B3LYP-D4/C-PCM with no outer waters gives [Hf(C4H4O6)(H2O)6]²⁺(aq) (square antiprismatic, singlet, ligand bound by 1 alcohol O and 1 carboxyl O, protonated at alcohol O and carboxyl O; ligand, in any protonation state: L-tartrate) a bond length from Hf to the ligand's alcohol O of 2.010 Å, a length of the bond between Hf and the carboxyl O of the ligand of 2.165 Å, a r_min(Hf–O_water) of 2.242 Å and a length of the longest hafnium–water bond of 2.298 Å.
B3LYP-D4/C-PCM with no outer waters predicts that aqueous [Hf(C4H3O6)(OH)3(H2O)]²⁻ (distorted octahedral, singlet, ligand bound by 1 alcohol O and 1 carboxyl O, protonated at alcohol O; ligand, in any protonation state: L-tartrate) has a bond length from Hf to the ligand's alcohol O of 2.068 Å, a length of the bond between Hf and the carboxyl O of the ligand of 2.235 Å, a shortest Hf–OH bond length of 2.034 Å, a longest Hf–O(hydroxo) distance of 2.064 Å and a r(Hf–O_water) of 2.317 Å.